| Crystal | Case | Theory | Remark | Trap energy ET − EV for the +2/+1 transition, with respect to the a-Hf0.5Zr0.5O2 valence band [eV] |
|---|---|---|---|---|
| oxygen vacancy near the a-Hf0.5Zr0.5O2/a-SiO2 interface | distance to interface 1 = 5.6 Å, in a-Hf0.5Zr0.5O2, Zr coordination number 3 | HISS | one site in one model; not converged with the cell's size; a lower structure may be missing; the same calculation in HSE06 missed its lab check | 4.70 |